compound & case & theory & partial charge of the reacting Ru atom at the transition state from Bader analysis [e] & partial charge of the reacting C atom at the transition state from Bader analysis [e] & partial charge of the reacting H atom at the transition state from Bader analysis [e] \\
\hline
clean Ru(0001) & reaction Ru(EtCp)2 → C14H17Ru* + H* (by C-H scission; Ru(EtCp)2 = bis(ethylcyclopentadienyl)ruthenium) at a full inhibitor layer of phenylphosphonic acid (bound by PhPO3H2 → PC6H6O3* + ½ H2; 1.9 per nm²), less one molecule per cell,, 1.57 nm² cell & r²SCAN+rVV10 & 0.08 & -0.30 & 0.01 \\